First-principles data

When Ge_{C} in Hf4SiC2 in #11 (1 in 8) is calculated with rev-vdW-DF2, the density of states within about 0.4 eV of the Fermi level is 0.426 states/eV per atom.
We ran LAK on ZrCo5NiSi6 in #35 (remark: doubtful: the run may have ended in a false, metastable or unconverged electronic or spin state) and found that its density of states within about 0.4 eV of the Fermi level is 0.580 states/eV per atom, its spin polarisation near the Fermi level is -19.77 % and its largest spin moment on one atom is 1.310 μB.
When neutral V_{O} (site 8 of 9) in TiNbO4 in #8 (36-atom cell) is calculated with r2SCAN+rVV10, the density of states within about 0.4 eV of the Fermi level is 0.327 states/eV per atom.
We ran GGA-PBEsol on neutral Vac_{Se} (next to 2 Hf and 1 V) in a sheet of HfTiV2Se8 (36-atom cell) (remark: doubtful) and found that its density of states within about 0.4 eV of the Fermi level is 0.488 states/eV per atom and its largest spin moment on one atom is 1.119 μB.
We ran GGA-PBEsol on neutral O_{i} in Pb2FeNbO6 in #38 (30-atom cell) (remark: not the ground state) and found that its density of states within about 0.4 eV of the Fermi level is 0.227 states/eV per atom and its largest spin moment on one atom is 3.192 μB.
When Sb_{Te} (site 3 of 3) in Mo2V2S5Te3 in #8 (1 in 6) is calculated with rVV10, the density of states within about 0.4 eV of the Fermi level is 0.566 states/eV per atom.
When Ir_{Pd} in NiAs-type palladium monotelluride (1 in 16) is calculated with r2SCAN+SOC, the density of states within about 0.4 eV of the Fermi level is 0.509 states/eV per atom.
We ran mBEEF on Ta2Ru3Pd3 in Pmmm and found that its density of states within about 0.4 eV of the Fermi level is 0.616 states/eV per atom.
We ran TM on Hf_{Zr} (7-fold site) in Zr5Sn4 in #193 (1 in 20) and found that its density of states within about 0.4 eV of the Fermi level is 0.593 states/eV per atom.
When neutral Ga_{Sn} in Ga6AlSn in #123 (32-atom cell) is calculated with DFT-LDA, the density of states within about 0.4 eV of the Fermi level is 0.488 states/eV per atom.
When Mn_{Co} in CoAg in #166 (1 in 16) is calculated with HSE06 hybrid DFT (remark: doubtful: the cells may be in different spin or electronic states, so their differences needn't come from the stated change), the density of states within about 0.4 eV of the Fermi level is 0.307 states/eV per atom, the spin polarisation near the Fermi level is -24.99 % and the net spin moment of the cell is 35.98 μB.
We ran r2SCAN meta-GGA on neutral V_{Ga} (site 4 of 6) in Ga6N5Sb in #6 (24-atom cell) and found that its density of states within about 0.4 eV of the Fermi level is 0.291 states/eV per atom.
When a neutral Al vacancy (8-fold site) in Hf4Ta2Al3C3 in C2/c (24-atom cell) is calculated with GGA-PBEsol, the density of states within about 0.4 eV of the Fermi level is 0.460 states/eV per atom.
When Cd_{Zn} in ScCo2ZnGe2 in #164 (1 in 6) is calculated with WC, the density of states within about 0.4 eV of the Fermi level is 0.683 states/eV per atom.
When In_{Pd} (site 1 of 3) in La2Pd4Ge3Si in #115 (1 in 16) is calculated with r2SCAN meta-GGA, the density of states within about 0.4 eV of the Fermi level is 0.441 states/eV per atom.
We ran HSE06 hybrid DFT on neutral V_{Rh} in Zr2RhNiCu2In2 in #115 (32-atom cell) and found that its density of states within about 0.4 eV of the Fermi level is 0.421 states/eV per atom.
When Cr4GeSe8 in #166 is calculated with r2SCAN+rVV10, the density of states within about 0.4 eV of the Fermi level is 0.429 states/eV per atom, the spin polarisation near the Fermi level is 58.82 % and the largest spin moment on one atom is 3.060 μB.
When Zn substituting for V in A15 V3Pd in Pm-3n (16.7% Zn) is calculated with GGA-PBEsol, the density of states within about 0.4 eV of the Fermi level is 1.062 states/eV per atom.
We ran DFT-LDA on Mo_{W} (site 2 of 3) in Ta2NbW3C6 in #8 (1 in 6) and found that its density of states within about 0.4 eV of the Fermi level is 0.514 states/eV per atom.
When vanadium on the Zr site in Y4ZrSi3 in #162 (1 in 4) is calculated with DFT-LDA, the density of states within about 0.4 eV of the Fermi level is 0.782 states/eV per atom, the spin polarisation near the Fermi level is -3.63 %, the net spin moment of the cell is 1.218 μB and the largest spin moment on one atom is 1.305 μB.
We ran DFT-LDA on Ge_{Ga} (site 1 of 2) in BaSrGa2Al2 in #99 (1 in 8) and found that its density of states within about 0.4 eV of the Fermi level is 0.374 states/eV per atom.
When TiMo2W3PtAl in #1 is calculated with rev-vdW-DF2, the density of states within about 0.4 eV of the Fermi level is 0.909 states/eV per atom.
We ran optB88-vdW on Re_{Cu} (site 2 of 2) in famatinite-type Cu3SbSe4 (1 in 12) and found that its density of states within about 0.4 eV of the Fermi level is 0.422 states/eV per atom.
We ran HSE06 hybrid DFT on neutral Ga_{Mg} in MgV4GaC2 in #187 (32-atom cell) and found that its density of states within about 0.4 eV of the Fermi level is 0.413 states/eV per atom.
We ran rVV10 on As2SO in #2 and found that its density of states within about 0.4 eV of the Fermi level is 0.175 states/eV per atom, its shear modulus (Hill average) is 10.17 GPa, its Young's modulus (Hill average) is 26.65 GPa, its highest zone-centre vibration of the computed cell is 530.9 cm⁻¹ and its Poisson's ratio (Hill average) is 0.310.
We ran HSE06 hybrid DFT on Al_{Si} (next to 5 Ni and 4 Pt) in PtNi3Si2 in #99 (1 in 8) and found that its density of states within about 0.4 eV of the Fermi level is 0.106 states/eV per atom.
When neutral V_{Al} (2-fold site) in RuAl5 in #140 (24-atom cell) is calculated with HSEsol, the density of states within about 0.4 eV of the Fermi level is 0.375 states/eV per atom.
We ran GAM on neutral Ti_{Ag} (4-fold site) in Ti3Ag3S8 in #166 (28-atom cell) and found that its density of states within about 0.4 eV of the Fermi level is 0.503 states/eV per atom.
When Si substituting for Ga in In3GaNAs3 in P1 (1 in 4) is calculated with HSE12, the density of states within about 0.4 eV of the Fermi level is 0.074 states/eV per atom.
When V7Pd in #139 is calculated with r2SCAN meta-GGA, the density of states within about 0.4 eV of the Fermi level is 1.000 states/eV per atom.
When Bi2Te3-type indium sesquitelluride in #166 is calculated with TM, the density of states within about 0.4 eV of the Fermi level is 0.340 states/eV per atom.
When Si_{Sn} in full-Heusler TiNi2Sn (1 in 8) is calculated with r2SCAN+SOC, the density of states within about 0.4 eV of the Fermi level is 0.604 states/eV per atom.